| Crystal | Space group | System | Method | Remark | Result |
|---|---|---|---|---|---|
| a-In–Ga–Zn–O with cation ratio In:Ga:Zn = 1:4:1 | - | O atom (bonded to 3 Ga; 3.93 Å from the defect) at interstitial H (charge -1; as a hydroxyl; nearest metals Ga at 2.5 Å, Zn at 2.5 Å, Ga at 2.5 Å, Ga at 2.5 Å and Ga at 2.7 Å) | LAK on r²SCAN geometries | such values missed their lab check; a learned potential made the glass; metals trap two of the electrons, and in HSE06 such forms are almost never as stable as charge +1; includes a lasting rearrangement of the glass | quadrupole coupling C_Q of ¹⁷O 4.90 MHz |
| a-In–Ga–Zn–O with cation ratio In:Ga:Zn = 1:1:2 | - | O atom (of those within 4 Å) whose 1s level changes most at an O vacancy holding one H (charge -1; with two electrons trapped on metals) | HSE06 ΔSCF on r²SCAN geometries | not checked against measurements; a learned potential made the glass; most sites may ionize in a larger cell; some sites include a lasting rearrangement of the glass; most sites are probably less stable than at charge +1 | scatter (1σ) of the core-level O 1s binding-energy shift (over 29 sites) 0.62 eV |
| YAl3 | #194 | nitrogen–vacancy complex (N_i–Va_Y) | LAK + defect scattering theory | not checked against measurements; only metastable, as the same atoms are lower as a pair | residual resistivity in the dilute limit (averaged over directions) 56.6 μΩ cm per at.% |
| reaction Sc(N(CH3)2)3* → Sc(CH3NCH2)(N(CH3)2)2* + H* on Al/Sc-terminated Al3Sc(111) precovered with 15.3 Al per nm² | - | simulation cell of 2.03 nm² in the surface plane | harmonic transition-state theory on optB88-vdW//rev-vdW-DF2 | the same calculation in rev-vdW-DF2 missed its lab check on clean surfaces' barriers; the barrier may be far too high, as the path may not begin at the reactant's lowest pose; the surface itself rearranges; only an estimate, as no saddle converged; may be too fast, as any rise to the separated fragments isn't counted | log10 of the reaction probability per collision from the gas (300 °C) 0.0 |
| hydrogen replacing one host atom in the outermost plane of the copper (100) surface | - | H at the side of the vacancy, vacancy formation included | r²SCAN+rVV10 on rescaled rev-vdW-DF2 geometries | the same calculation in rev-vdW-DF2 missed its lab check on pure metals | substitution energy (H taken from gaseous ½ H2, Cu returned to solid Cu) 0.25 eV; segregation energy (from the like site 5.4 Å deep, negative if this site is favored) -1.07 eV |
| Hf(cyclo[CCHCHCHCH])Cp adsorbed on Hf/N-terminated HfN(100) | - | - | optB88-vdW//rev-vdW-DF2 | the same calculation in rev-vdW-DF2 missed its lab check | formation energy (against Hf(s), CH4(g) and H2(g)) 8.46 eV |
| CH3CH2OH adsorbed on Ru(0001) precovered with 5.9 Cl per nm² | - | 1.02 nm² cell | rev-vdW-DF2 | - | shortest bond from adsorbate O to surface Ru 2.19 Å; C-H bond length within the adsorbate 1.10 Å; C-C bond length within the adsorbate 1.51 Å; C-O bond length within the adsorbate 1.46 Å; O-H bond length within the adsorbate 0.98 Å |
| a-In–Ga–Zn–O with cation ratio In:Ga:Zn = 2:1:1 | - | In atom (bonded to 5 O; 2.97 Å from the defect) at an O vacancy with one H 2.2 Å away (charge -1; as H on metal; the missing O was bonded to 1 In and 2 Ga; the metals nearest to the vacant site are Ga at 1.0 Å, Ga at 1.8 Å, In at 2.7 Å, In at 3.0 Å and Zn at 3.4 Å) | LAK on r²SCAN geometries | such values missed their lab check, which had only other elements; a learned potential made the glass; metals trap two of the electrons, and in HSE06 such forms are almost never as stable as charge +1 | quadrupole coupling C_Q of ¹¹⁵In 181 MHz |
| rock-salt PbSe | Fm-3m | Hf on Pb's site | r²SCAN+rVV10 with HSE06 band edges | a further charge may be stable; this method missed its lab check | highest stable charge 2 e; lowest stable charge 0.00 e |
| β-Ga2O3 | - | strontium-on-gallium substitution, Ga site surrounded by 6 O atoms averaging 2.00 Å away, m_tot(q = +2) = 1 μB, m_tot(q = +1) = 2 μB | hybrid DFT (HSE06) | the same atoms are lower as another defect; the spin is unsure; may be a broken-symmetry spin state; the carrier's state changes on the way, so the curve is extrapolated; the carrier changes its orbital on the way; from an extrapolated curve; such barriers missed their lab check, and real ones can be far lower | classical capture barrier from the configuration-coordinate curves (electron capture at charge +2) 1.19 eV; Marcus capture barrier (electron capture at charge +2) 1.41 eV |
| one bromine atom introduced into the amorphous Ti35Si22N43 structure | - | in one cell, at the highest saddle of the easiest endless path, with nearby atoms Ti 2.40, Ti 2.42, Ti 2.44, N 2.57, Ti 2.59, N 2.71, Ti 2.74 Å away, without zero-point energy | RPBE on rescaled r²SCAN geometries | not checked against measurements; a saddle's energy may be too low, if the glass itself settled; for H in metallic glasses such barriers are mostly above the measured ones; a learned potential made the glass | activation energy of permeation (per atom, from Br2 gas) 4.80 eV |
| SnO2 model cluster Sn(OH)3-OSn(OH)3 at the first transition state of its tin–oxygen bond cleavage by H2SO4 in aqueous medium | - | 3 further explicit waters, etchant at 1 mol/L, its parts already together, a path on which the metal first binds the new group; at this point: Sn-O forms | B3LYP-D4/C-PCM | - | magnitude of the imaginary frequency 59 cm-1; angle between the forming bond and the bond to the leaving group 72 degrees |
| gas-phase reaction Hf(CH3O)(MeCp)2(CH3) + Si(O)(OSiH3)2 → Hf(OSi(OSiH3)2(cyclo[C(CH3)CHCHCHCH]))(CH3O)(MeCp)(CH3) | - | second reactant: a molecular model of a silanone, which is an Si=O; surface modeled: silica | r²SCAN-D4//ωB97X-D3(BJ) | not checked against measurements | activation enthalpy at 298 K (from separated reactants, singlet path) 5.0 kJ/mol |
| hafnon (HfSiO4) | - | copper-on-hafnium substitution, charge -1, spin 1, about C2v symmetry, nucleus: O with 1 Si at 1.63 Å and 2 Hf at 2.13 to 2.29 Å, 4.44 Å from the atom with the most spin, mean of 2 alike | r²SCAN on HSE06 geometries | in a test radical the isotropic part was over 25% off the all-electron value | isotropic ¹⁷O hyperfine coupling a -2.42 MHz; axial ¹⁷O hyperfine coupling b (A∥ = a + 2b) -1.64 MHz |
| hydroxylated monoclinic HfO2(-111), with 2.3 terminal OH, 2.3 bridging OH and 2.3 H2O per nm² | - | surface O atom (bonded to 2 H and Hf; donating an H bond to Cl; 0.2 Å above the adsorbate-free surface's top heavy atom; one of 2 alike) beside reacted SiCl4 (split into Cl3Si (on Hf and O) and Cl (with no bond to the surface)), coverage 0.76 per nm² | r²SCAN+rVV10 | other products may be lower | shortest bond length O-H 0.97 Å; longest bond length O-H 1.02 Å; bond length O-Hf 2.22 Å; hydrogen-bond length from H to its acceptor (donated to Cl) 1.87 Å |
| hydrogen transfer from Si3H8* to the Sc/Si-terminated ScSi(010) surface (c < a < b axis convention) to give SiH3SiHSiH3* and H* | - | - | RPBE//rev-vdW-DF2 | not checked against measurements | reaction energy (each species adsorbed separately) -0.34 eV |
| wurtzite AlN | P63mc | P on Al's site, net spin 1 μB at charge +1 and 0 μB at charge 0, in a metastable form at charge +1 | HISS | one charge is never the lowest (negative U); such values missed their lab check | relaxation energy (charge +1, from the geometry of charge 0) 1.54 eV; Huang Rhys factor (charge +1, from the geometry of charge 0) 32; effective phonon energy (charge +1, along the +1/0 configuration coordinate) 44 meV; relaxation energy (charge 0, from the geometry of charge +1) 1.89 eV; Huang Rhys factor (charge 0, from the geometry of charge +1) 30; effective phonon energy (charge 0, along the +1/0 configuration coordinate) 61 meV |
| monoclinic ZrO2 | - | carbon–gallium complex (C_O–Ga_Zr), charge +2, at a 3-fold site of O, C1 symmetry, local vibrational mode: the highest of 2 | DFT (r2SCAN) | - | share of the mode's kinetic energy (on the defect's C) 0.64; share of the mode's kinetic energy (on an O 1.34 Å from the defect's C, the higher in share of 2 such) 0.26; share of the mode's kinetic energy (on an O 1.34 Å from the defect's C, the lower in share of 2 such) 0.08 |
| the gas-phase protolysis Al(C2H5)3 + PH3 → Al(C2H5)2(PH2) + C2H6 | - | - | CCSD(T)//ωB97X-D3(BJ) | - | reaction enthalpy at 298 K -61.7 kJ/mol |
| the gas-phase ligand exchange NiCl2 + SiH2I2 → NiClI + SiH2ClI | - | - | transition-state theory with Eckart tunneling on r²SCAN-D4//ωB97X-D3(BJ) | not checked against measurements | log10 of the rate constant in cm³ molecule⁻¹ s⁻¹ (100 °C, high-pressure limit) -14.9; log10 of the rate constant in cm³ molecule⁻¹ s⁻¹ (200 °C, high-pressure limit) -14.7; log10 of the rate constant in cm³ molecule⁻¹ s⁻¹ (300 °C, high-pressure limit) -14.6; log10 of the rate constant in cm³ molecule⁻¹ s⁻¹ (400 °C, high-pressure limit) -14.5 |
| gas-phase ligand exchange Ta((CH3)3CN)(N(CH3)2)3 + SiH2I2 → Ta((CH3)3CN)(N(CH3)2)2I + SiH2IN(CH3)2 | - | - | ωB97X-D3(BJ) | - | Ta-I distance (new bond in the first product) 2.68 Å; Ta-I Mayer bond order (new bond in the first product) 1.00; Hirshfeld charge on the Ta in the first product 0.58 e; Si-N distance (new bond in the second product) 1.70 Å; Si-N Mayer bond order (new bond in the second product) 1.20; Hirshfeld charge on the Si in the second product 0.32 e |
| Sn/W(100) (single adatom) | - | - | DFT (PBEsol) | the same calculation in r2SCAN+rVV10 missed its lab check on metal adatoms | adsorption energy from the free atom (negative if bound) -5.544 eV |
| AlP | #216 | cleavage along the (111) plane, split across an interplanar gap of 2.37 Å, exposing aluminum on one face and phosphorus on the opposite face | DFT (r2SCAN) | - | traction (at a rigid opening of 0.15 Å) 11.7 GPa; traction (at a rigid opening of 0.3 Å) 18.0 GPa; traction (at a rigid opening of 0.45 Å) 20.9 GPa; traction (at a rigid opening of 0.6 Å) 21.9 GPa; traction (at a rigid opening of 0.64 Å) 21.9 GPa; traction (at a rigid opening of 0.8 Å) 21.4 GPa |
| freestanding (001)-oriented HfO2 thin film 6 cation layers thick, cut from the ferroelectric orthorhombic Pca2_1 phase | - | polarization along c, 1×2 surface cell, positive and negative polar surfaces bearing 2 OH⁻ and 2 H⁺ respectively, Nd-doped (2 on Hf sites, with 1 O vacancy, per 52 Å² cell), dopants in the surface cation layer on the positive side | r²SCAN+rVV10 | not checked against measurements | mean change on doping in the bond vectors of cation layer 1 (counted from the polarization's positive face) 0.88 Å; mean change on doping in the bond vectors of cation layer 2 (counted from the polarization's positive face) 0.27 Å; mean change on doping in the bond vectors of cation layer 3 (counted from the polarization's positive face) 0.08 Å; mean change on doping in the bond vectors of cation layer 4 (counted from the polarization's positive face) 0.03 Å; mean change on doping in the bond vectors of cation layer 5 (counted from the polarization's positive face) 0.02 Å; mean change on doping in the bond vectors of cation layer 6 (counted from the polarization's positive face) 0.01 Å |